Calculated properties

We ran r²SCAN on MgHg2ZnSe4 (R3m) and found that its unit-cell edge length a is 4.236 angstrom, its length of lattice vector c is 41.59 angstrom, its density is 6.220 g cm⁻³, its nearest-neighbor distance averaged over all atoms is 2.557 angstrom, its shortest Mg nearest-neighbour distance is 2.572 angstrom and its longest center-to-vertex distance in the Mg coordination polyhedron is 2.572 angstrom.
We ran r2SCAN+D3(BJ) on Ta2NbAsB2 (Amm2) and found that its D(E) averaged from about 0.2 eV below to about 0.2 eV above E_F is 0.675 states/eV per atom.
When AlZrTa (Cmme) is calculated with LDA, the calculated bandgap energy is 0.0 eV.
We ran r²SCAN on In2AlN3 (P-3m1) (remark: without LO-TO splitting) and found that its maximum zone-center phonon frequency (no LO-TO splitting) is 632 cm-1.